| formula | symmetry | functional | stiffness matrix element C16 [GPa] |
|---|---|---|---|
| Ag₂BGaSe₄ | No. 82 | r2SCAN meta-GGA | 0.3 |